According to HSE06 hybrid DFT, Cd2 Hg4 Se3 Te9 Zn6 in Fmm2, #42 (remark: doubtful: it includes the strain energy of another functional's geometry) has a CdHg2Zn3Se6–CdHg2Zn3Te6 mixing energy (Pmm2 endmembers as reference) of 3.233 meV per atom.